At the r²SCAN+U level, Yb2VO4 [I4_1/acd] shows a formation energy per atom of -3.15 eV per atom.
According to r2SCAN, SrCuAu [P-6m2] has a formation energy per atom of -0.48 eV per atom.
According to PBE, WOsB [Pnma] has a formation energy per atom of -0.04 eV per atom.
At the HSE06 level, BaAg2PbS3 [P21/m] shows a formation energy per atom of -0.88 eV per atom.
According to r2SCAN, LiNbO3-type FeTiO3 has a formation energy per atom of -2.52 eV per atom. In the lab, FeTiO3 (R-3) shows a formation enthalpy of -1246.4 kJ/mol (298 K).
According to r2SCAN, Ba2Pt9Ag2Zn6 [R-3m] has a formation energy per atom of -0.60 eV per atom.
At the r²SCAN+U level, CoFe4GaO8 [P2/m] shows a formation energy per atom of -1.69 eV per atom.
According to r²SCAN+D3, LuBi2Se4Cl [C2/m] has a formation energy per atom of -1.08 eV per atom.
At the HSEsol level, Rb2PtTe2 [Immm] shows a formation energy per atom of -0.95 eV per atom.
According to r2SCAN, K2NiF4-type Sr2RuO4 has a formation energy per atom of -2.35 eV per atom.
According to r2SCAN, BaFeNiAs2 [I-4m2] (spin-paired calculation) has a formation energy per atom of -0.57 eV per atom.
According to r2SCAN, LiNi4ZnGe2 [R-3m] has a formation energy per atom of -0.28 eV per atom.
At the r2SCAN level, CsTi2AsTe2 [P4/mmm] shows a formation energy per atom of -0.92 eV per atom.
According to PBEsol, MgZrF6 [Fm-3m] has a formation energy per atom of -3.69 eV per atom.
According to r²SCAN+U+rVV10, MnSnF4 [Fdd2] has a formation energy per atom of -2.64 eV per atom.
According to r²SCAN+D4, LiCuSbO4 [P2/c] has a formation energy per atom of -1.48 eV per atom.